Within PET-OMAD-S (machine-learned potential), Y2S2Te (Immm) is found to have a B_0 of 47 GPa. Vac_In× in Li2InGaSe4 (I-4) (vs. pure elements, 40 atoms/cell) was studied in r2SCAN, where its ΔE_f equals 5.25 eV.